Calculated properties

Calculations on the reaction Si-O + NH3 → Si-NH2 + H-O of one molecule with one Si-O bond in borosilicate glass with four B to 15 Si (modelled as Si30B8O72) (at one 1.61 Å bond picked as typical, with the attacked Si bonded to 4 O, and the leaving O to 2 Si at an angle of 153° to the bond, with the molecule beside it, before it reacts) with r2SCAN+rVV10 (remark: the glass is a bond-switching model; other bonds change too) yield a leaving-group distance d(Si–O_lg) at the attacked Si of 1.61 Å, a d(Si–N) between the attacked atom and the N from the molecule of 4.65 Å, a r(N_mol···H_transferred) of 1.02 Å and a distance between the leaving-group oxygen and the transferring hydrogen of 4.32 Å.
With r2SCAN+rVV10, we obtain for the reaction Si-O + CH3OH → Si-OCH3 + H-O of one molecule with one Si-O bond in amorphous La2Si2O7 (at one 1.66 Å bond picked as typical, with the attacked Si bonded to 4 O, and the leaving O to 2 Si at an angle of 118° to the bond, with the molecule beside it, before it reacts) (remark: a learned potential made the glass; other bonds change too) a leaving-group distance d(Si–O_lg) at the attacked Si of 1.67 Å, a d(Si–O) between the attacked atom and the O from the molecule of 2.80 Å, a r(O_mol···H_transferred) of 0.97 Å and a distance between the leaving-group oxygen and the transferring hydrogen of 1.84 Å.